Simulation summary

BLYP predicts that a neutral Cu-site vacancy ($\mathrm{V_{Cu}}$) (site 2 of 2) in Ba$_2$Cu$_3$O$_5$ (space group Cmmm, No. 65) (50-atom cell) has a density of states within about 0.4 eV of the Fermi level of 0.332 states/eV per atom.

DFT (PBEsol) gives Ti$_2$VIr$_2$CoAl$_2$ (space group P$\bar{4}$m2, No. 115) a density of states within about 0.4 eV of the Fermi level of 0.523 states/eV per atom, a spin polarisation near the Fermi level of -21.04 % and a largest spin moment on one atom of 1.845 μB.

MS-B86bl predicts that V$_2$SeS (space group Pmc2$_1$, No. 26) has a density of states within about 0.4 eV of the Fermi level of 0.771 states/eV per atom.

DFT (r2SCAN) predicts that an Au-for-Co substitution ($\mathrm{Au_{Co}}$) (site 2 of 2) in Ru$_3$Co$_2$NiCu$_2$ (space group C222, No. 21) (1 in 8) has a density of states within about 0.4 eV of the Fermi level of 1.002 states/eV per atom, a spin polarisation near the Fermi level of -15.92 %, a net spin moment of the cell of 23.44 μB and a largest spin moment on one atom of 1.961 μB.

DFT (r2SCAN) predicts that a Cu-for-Pt substitution ($\mathrm{Cu_{Pt}}$) in IrCo$_2$Pt (space group P4/nmm, No. 129) (1 in 8) has a density of states within about 0.4 eV of the Fermi level of 0.894 states/eV per atom, a spin polarisation near the Fermi level of -39.08 %, a net spin moment of the cell of 41.69 μB and a largest spin moment on one atom of 2.116 μB.

DFT (r2SCAN) gives Ti$_2$Mo$_2$C$_3$ (space group P$\bar{1}$, No. 2) a density of states within about 0.4 eV of the Fermi level of 0.439 states/eV per atom.

DFT (PBEsol) predicts that a neutral Cu-site vacancy ($\mathrm{V_{Cu}}$) (site 4 of 4) in AgCu$_8$In$_3$ (space group P3m1, No. 156) (36-atom cell) has a density of states within about 0.4 eV of the Fermi level of 0.334 states/eV per atom.

DFT (r2SCAN) predicts that TaMn$_5$Al$_4$ (space group P4/mmm, No. 123) (remark: doubtful: the cells may be in different spin or electronic states, so their differences needn't come from the stated change) has a density of states within about 0.4 eV of the Fermi level of 0.602 states/eV per atom and a spin polarisation near the Fermi level of -41.65 %.

r2SCAN+D3(BJ)+SOC gives BaCaMg (space group C2/m, No. 12) a density of states within about 0.4 eV of the Fermi level of 1.171 states/eV per atom.

DFT (PBEsol) predicts that a neutral Al-on-Pt antisite defect ($\mathrm{Al_{Pt}}$) (4-fold site) in La$_2$Pt$_3$Al$_4$Sn (space group P$\bar{4}$m2, No. 115) (30-atom cell) has a density of states within about 0.4 eV of the Fermi level of 0.543 states/eV per atom.

hybrid DFT (HSE06) predicts that VZn$_2$CdGa$_3$ (space group C2/m, No. 12) has a density of states within about 0.4 eV of the Fermi level of 0.259 states/eV per atom, a shear modulus (Hill average) of 53.40 GPa, a Young's modulus (Hill average) of 134.5 GPa, a highest zone-centre vibration of the computed cell of 270.4 cm⁻¹, a Poisson's ratio (Hill average) of 0.260 and a longitudinal speed of sound in a polycrystal of 4.823 km/s.

hybrid DFT (HSE06) gives a neutral Al vacancy (5-fold site) in Ba2Au2Al6Si3 (space group I4mm) (26-atom cell) a density of states within about 0.4 eV of the Fermi level of 0.270 states/eV per atom.